Compound; Space group; Case; Functional; Remark; Result; experimental value
Zn3HgSSe3; No. 8; -; HSE06; -; average distance from Zn to its 4 nearest neighbors 2.450 angstrom; -
GaMgPt2; No. 123; -; PET-OMat-S (machine-learned potential); -; K0 140 GPa; -
SnCdO3; No. 11; -; WC; -; K0 109 GPa; SnCdO3 (phase not stated): bulk modulus = 185 GPa
AlZnPS; No. 160; -; PET-MAD-S 1.6 (machine-learned potential); -; K0 76 GPa; -
In2Co3Ge2; No. 71; -; PET-OMat-S (machine-learned potential); without LO-TO splitting; maximum zone-center phonon frequency (no LO-TO splitting) 279 1/cm; -
GaAl2P2As; I-4m2; -; PBEsol; -; "min. optical phonon freq. at Γ (imag. as negative) 91.57 1/cm; average electronic part of the relative permittivity 9.565; long-wavelength refractive index n∞ averaged over polarisation directions 3.093"; -
AgRhS2; P-3m1; -; PET-OMAD-S (machine-learned potential); -; min. optical phonon freq. at Γ (imag. as negative) 43.60 1/cm; -
ZrHf2SSe5; No. 8; (001) in-plane biaxial strain of -1%; r²SCAN+D3(BJ); -; min. optical phonon freq. at Γ (imag. as negative) 58.20 1/cm; -
Ag4Rb2KCsTe4; No. 107; -; MACE-MPA-0 (machine-learned potential); -; K0 18 GPa; -
CuIrTa; No. 44; -; PBEsol; -; min. optical phonon freq. at Γ (imag. as negative) 113.0 1/cm; -
CuPd3Mn4; No. 123; -; PBEsol; not the ground state; E_f 0.0 eV per atom; -
TlGaOs; No. 107; -; PBEsol; -; min. optical phonon freq. at Γ (imag. as negative) 65.12 1/cm; -
IrCuS2; No. 166; -; HSE06; -; computed minimum direct band gap 2.396 eV; -
LuLiS2; No. 166; -; PET-OMat-S (machine-learned potential); -; min. optical phonon freq. at Γ (imag. as negative) 138.7 1/cm; -
Al3InP2As2; No. 8; -; PBEsol; -; min. optical phonon freq. at Γ (imag. as negative) 61.70 1/cm; -
LuAuO2; R-3m; -; N12; -; CBM effective mass 0.64 m_e; -
AlCu2Pt; No. 25; -; optB88-vdW; -; average volume per atom 13 Å³ per atom; -
CuAg2Pt3; No. 164; -; r2SCAN; -; "unit-cell parameter a 2.774 angstrom; c 13.71 angstrom; theoretical density 15.72 g/cm3; average distance from each atom to its closest neighbor 2.697 angstrom"; -
AlGaBSb3; No. 44; -; PBEsol; without LO-TO splitting; maximum zone-center phonon frequency (no LO-TO splitting) 494 1/cm; -
chalcopyrite BeSiN2; No. 122; at p = 10 GPa; r2SCAN; -; "unit-cell parameter a 3.997 angstrom; c 8.028 angstrom; theoretical density 3.372 g/cm3; average distance from each atom to its closest neighbor 1.729 angstrom; d_min(Si–first shell) 1.725 angstrom; largest Si–ligand distance in the first coordination shell 1.725 angstrom"; BeSiN2 (wurtzite, P63mc) at ambient pressure: density = 3.24 g/cm³ (X-ray density)
GaFe5; No. 65; -; LDA; -; "electronic density of states near the Fermi level (within about 0.2 eV) 1.077 states/eV per atom; spin polarization near the Fermi level -15.79 %; maximum spin magnetic moment on a single atom 2.177 Bohr magnetons"; -
α-Sr2VO4; I4/mmm; +1% biaxial strain in the (001) plane; rMS-RPBEl; -; "electronic density of states near the Fermi level (within about 0.2 eV) 0.373 states/eV per atom; spin polarization near the Fermi level 98.97 %; maximum spin magnetic moment on a single atom 1.012 Bohr magnetons; E_strained − E_unstrained 2.243 meV/atom; average of the two in-plane principal stresses (tension taken as positive) 1.998 GPa"; -
Ag2BaO2; No. 141; -; HSE06; -; computed minimum direct band gap 3.087 eV; -
Lu2Ba2O5; No. 46; -; r2SCAN; -; E_f -3.4 eV per atom; -
Pd; Fm-3m; -1.6% biaxial strain in the (110) plane; EAM (force field); -; "E_strained − E_unstrained 5.480 meV/atom; average of the two in-plane principal stresses (tension taken as positive) -3.702 GPa"; -
Zn7S2Se3Te2; No. 160; -; AM05; -; CBM effective mass 0.11 m_e; -
Ni4Zn3Al; I4/mmm; -; PBEsol; -; "elastic stiffness constant C33 207.9 GPa; elastic stiffness constant C44 120.5 GPa; Voigt-Reuss-Hill Poisson ratio ν_VRH 0.309; isotropic aggregate VP 5.762 km s⁻¹; polycrystalline transverse sound velocity 3.031 km s⁻¹; θD from the mean sound velocity 446.7 K"; -
Sc2Ba2Si2O; No. 139; -; SevenNet-l3i5 (machine-learned potential); -; min. optical phonon freq. at Γ (imag. as negative) -85.16 1/cm; -
Sn5SSeTe3; No. 8; -; r2SCAN; -; E_f -0.3 eV per atom; -
TiMnRhSn; F-43m; -; PBEsol; -; "isotropic aggregate VP 5.977 km s⁻¹; polycrystalline transverse sound velocity 3.220 km s⁻¹; θD from the mean sound velocity 439.4 K"; -
NbV4Ge4; No. 87; -; LDA; -; electronic density of states near the Fermi level (within about 0.2 eV) 0.917 states/eV per atom; -
SnLaRbBr6; No. 149; (11-20) in-plane biaxial strain of +2%; PET-OMat-S (machine-learned potential); -; "E_strained − E_unstrained 1.179 meV/atom; average of the two in-plane principal stresses (tension taken as positive) 0.214 GPa"; -